CdHgZn2Se4 in P1, neutral Cd-on-Hg antisite, 32-atom cell, from the pure elements
functional: PBEsol
formation energy: -0.75 eV

Sr2As in I4/mmm, neutral strontium vacancy (8-fold site), 30-atom cell, As-rich
functional: r2SCAN+D3(BJ)
remark: doubtful: it includes the strain energy of another functional's geometry
formation energy: -1.78 eV

LaCuO3 in Imma, neutral interstitial oxygen, 40-atom cell, from the pure elements
functional: SOGGA
remark: doubtful: it includes the strain energy of another functional's geometry
formation energy: 3.70 eV

Cs2InF5 in P4/mmm, neutral fluorine vacancy (5-fold site), 32-atom cell, from the pure elements
functional: SevenNet-l3i5 (machine-learned potential)
formation energy: 3.91 eV

ordered Ta0.125Nb0.875 in I4/mmm, neutral niobium on the tantalum site, 32-atom cell, Ta-rich
functional: r2SCAN
formation energy: -0.02 eV

Sr3Fe2O4Cl2 in I4/mmm, neutral hydrogen in an interstitial position, 33-atom cell, from the pure elements
functional: r2SCAN
formation energy: 1.11 eV

MnAsS4, neutral arsenic on the sulfur site (next to 1 As and 2 Mn) in a sheet, 36-atom cell, from the pure elements
functional: MACE-MPA-0 (machine-learned potential)
formation energy: 0.78 eV

SrCa2WN4 in Pmn2_1, neutral tungsten vacancy, 32-atom cell, from the pure elements
functional: PBEsol
formation energy: 7.62 eV

Na2ZrF6 (disodium hexafluorozirconate) in P-31m, neutral interstitial zirconium, 27-atom cell, from the pure elements
functional: r2SCAN+D3(BJ)-ATM
formation energy: 3.65 eV

RuOsSe4 in P2/m, neutral osmium vacancy, 24-atom cell, from the pure elements
functional: WC
remark: doubtful: it includes the strain energy of another functional's geometry
formation energy: 1.39 eV

ordered Cs0.5Rb0.5Te0.5Se0.5 in P3m1, neutral interstitial tellurium, 36-atom cell, from the pure elements
functional: r2SCAN
remark: doubtful: it includes the strain energy of another functional's geometry
formation energy: 1.02 eV

Ta3Cu2 in I4/mmm, neutral tantalum vacancy (14-fold site), 25-atom cell, Cu-rich
functional: r2SCAN
formation energy: 3.13 eV